First-principles data

- T′-La2CuO4, (100)-oriented surface, t_film = 8.0 Å: DFT-PBE vacuum work function 4.5 eV
- Ga2NAs (space group No. 156): PET-OMAD-S (machine-learned potential) V/N 17 Å³ per atom
- aluminum gallium magnesium oxide (AlGaMgO4) (space group No. 160): DFT (LDA) calculated widest band gap in the vicinity of the Fermi level 2.910 eV, calculated E_LUMO − E_HOMO 2.910 eV
- GaAlN2 (space group C222), Cd substituting for Al, under -1.5% of biaxial strain in the (110) plane ({100} on the underlying cubic axes), 1 in 8: PW91 (remark: doubtful: the moment doesn't fit the electron count, so bands are partly filled on this k-mesh) M_tot per cell 0.616 μ_B, maximum spin magnetic moment on a single atom 0.084 μ_B